Simulation summary

At the HSE level, ZnPd3Mg2 (P4/mmm, no. 123) shows a DOS within ~0.2 eV of EF of 0.210 states/eV per atom.
According to GGA-PBEsol, Sn2RhCo3Sc2 (Fmmm, no. 69) has a DOS within ~0.4 eV of EF of 0.595 states/eV per atom, a spin polarization near the Fermi level of 11.01 %, a GH of 59.26 GPa, a Hill-averaged Young's modulus of 157.4 GPa, a highest Γ-point phonon frequency of the simulation cell of 279.2 cm⁻¹ and a largest atomic spin magnetic moment of 0.602 μB.
At the GGA-PBEsol level, PdCoTi2(110) surface (P4/mmm, no. 123) (t_film = 5.9 Å) shows a magnetization M of 0.00 μB/atom.
According to r2SCAN+SOC, Zn2Rh2Ba(100) surface (I4/mmm, no. 139) (t_film = 4.5 Å) has an E_vac − EF of 3.41 eV.
According to HSE, AlIn3Sc4N8 (R3m, no. 160) has a calculated max. energy gap near EF of 2.169 eV and a calculated HOMO-LUMO gap of 2.169 eV.
According to HISS+SOC, Al5Ga(11-20) surface (P-6m2, no. 187) (t_film = 7.1 Å) has a calculated bandgap of 0.00 eV.
At the GGA-PBEsol level, Al2CuRu (Fm-3m, no. 225) (remark: without LO-TO splitting) shows a highest Γ-point phonon frequency of 325 cm⁻¹.
According to LDA, a neutral germanium-on-silicon antisite defect (Ge_Si) (next to 1 Ge and 3 Si) in ordered Sn0.25Si0.25Ge0.5 (P3m1, no. 156) (32 atoms/cell) (remark: doubtful) has a DOS within ~0.4 eV of EF of 0.146 states/eV per atom.
According to GGA-PBEsol, a (100)-oriented slab of SnPd2Ca (ca. 8 Å thick, in the ordered crystal's own setting, outermost Sn sites occupied by Al) has an E_vac − EF of 2.93 eV.
According to GGA-PBEsol, BaLaTi2N5 (P4/mmm) has a mean atomic volume of 13.9 Å³ per atom.
According to r2SCAN+rVV10, NiTa2O6 (P42/mnm) has a calculated bandgap of 2.38 eV.
At the PBEsol+SOC level, Ni2Co4Fe (Cm, no. 8) shows a DOS within ~0.4 eV of EF of 1.228 states/eV per atom, a largest atomic spin magnetic moment of 2.198 μB and a magnitude of the largest atomic orbital magnetic moment of 0.078 μB.
According to GGA-PBEsol, InPdPtLa(11-20) surface (P-6m2, no. 187) (t_film = 4.6 Å) has a surface energy of 1.11 J/m2.
According to MACE-MPA-0 (machine-learned potential), a neutral cobalt monovacancy (V_Co) (13-fold site) in Co5Fe12Ce2 (R-3m, no. 166) (38-atom supercell, referenced to the pure elements) has an energy of formation of 1.88 eV.
At the r²SCAN level, SnSrF6 (P312, no. 149) shows a lattice constant a of 5.453 Å and a unit-cell parameter c of 5.317 Å.
According to GGA-PBEsol, CuAlSeS (Cc) has a one-third of the trace of the high-frequency dielectric tensor of 7.537 and a n∞ (orientational average) of 2.745.
At the r2SCAN+D3(BJ)-ATM level, Ga2Zn2Y(100) surface (I4/mmm, no. 139) (t_film = 8.1 Å) shows a DOS within ~0.2 eV of EF of 0.361 states/eV per atom.
According to GGA-PBEsol, NaCl-type radium oxide(110) surface (t_film = 4.0 Å) has a calculated bandgap of 1.70 eV.
According to rVV10, a sheet of Sb2AsS2 (C2/m) (1 layer) has an ionization potential of 4.49 eV.
At the PET-OMAD-S (machine-learned potential) level, Sr2Al3 (Cmcm) shows a mean atomic volume of 28.6 Å³ per atom.
According to r²SCAN, gallium incorporated on the boron sublattice (Ga_B) in Pt6Sr2BSb (R-3m, no. 166) (1-in-4 replacement) has a DOS within ~0.4 eV of EF of 0.413 states/eV per atom.
At the vdW-DF-cx level, Ba4C4BrCl (C2, no. 5) shows a Ba2C2Br–Ba2C2Cl mixing energy (C2/c endmembers as reference) of 2.438 meV atom⁻¹.
According to GGA-PBEsol, GaPt6Ba2As(11-20) surface (R-3m, no. 166) (t_film = 6.7 Å) (remark: doubtful: the average over energy may be far from the value at the Fermi level itself, and can even change the other way) has a DOS within ~0.2 eV of EF of 0.556 states/eV per atom.
According to GGA-PBEsol, MgCa2Sr2(110) surface (I4/mmm, no. 139) (t_film = 5.9 Å) has a surface energy of 0.47 J/m2.